formula, system, functional, remark, result
bcc Mo Σ3 (112)[1-10] coherent twin boundary with Ru at the boundary, "replacing Mo, 2.74 solute atoms per nm²", r2SCAN + Landauer transport, this method missed its lab check on pure metals' clean boundaries; may not be converged, specific resistance added to the clean boundary's 0.018 fΩ m²; specific resistance 0.679 fΩ m²; mean electron reflection probability 44.9 %; Landauer conductance per area 0.6611 ×10¹⁵ S/m²
O vacancy near the interface of amorphous Al2O3 on bixbyite In2O3(001), "in bixbyite In2O3, 2.4 Å from interface 1", TASK, one site in one model; the same calculation in HSE06 missed its lab check, transition level above valence band of bixbyite In2O3 (+2/0) 2.07 eV
AlN (amorphous), "one He atom, most stable site in a single supercell, center 2.1 Å from the nearest unperturbed host atom, shortest guest–host distance d(He–Al) = 2.53 Å, static", r2SCAN+rVV10, a learned potential made the glass; bonds of the glass change, Bader charge of He -0.05 e; largest displacement of an atom of the glass 0.53 Å; strain energy of the glass 0.06 eV
monoclinic hafnium oxide, "F_O-N_O associate, charge -1, spin 1/2, on the O site with 4 Hf at a mean 2.20 Å and the O site with 3 Hf at a mean 2.08 Å, about C1 symmetry, nucleus: Hf with 7 O at 2.05 to 2.23 Å, 3.38 Å from the atom with the most spin", r2SCAN on HSE06 geometries, -, net spin on the atom (in its Voronoi cell) 0.032 electrons